Calculated properties

We ran r2SCAN+rVV10 on RbRaBi [P63/mmc] and found that its 4p-projected electron count per Rb site in the occupied bands is 6.0, its band center ε_4p − E_VBM of occupied Rb states is -13.08 eV, its 6s-projected electron count per Bi site in the occupied bands is 1.9, its band center ε_6s − E_VBM of occupied Bi states is -9.71 eV, its 6p-projected electron count per Bi site in the occupied bands is 4.9 and its band center ε_6p − E_VBM of occupied Bi states is -1.27 eV.
We ran r2SCAN+rVV10 shifted to the HSE06 gap on OsHBrCl6 [P1, triclinic] and found that its refractive index n for 589 nm light polarised at 21° to the c axis is 1.51, its n(589 nm) at 24° from the b axis is 1.98 and its n (λ = 589 nm, E at 40° to a) is 2.04.
When Fr2PdF4 [P4/mmm, tetragonal] is calculated with r2SCAN+SOC, the valence-band spin-splitting energy is 0.00 meV, the valence-band linear Rashba/Dresselhaus spin-splitting coefficient is 0.00 eV Å, the CB spin splitting is 0.00 meV and the conduction-band spin-splitting coefficient α is 0.00 eV Å.
We ran DFT-r2SCAN on YRh3Ga2 [P6/mmm] and found that its size of the Ga NMR quadrupolar coupling C_Q is 34.8 MHz and its position of the highest-frequency peak in the gallium NQR spectrum is 17.4 MHz.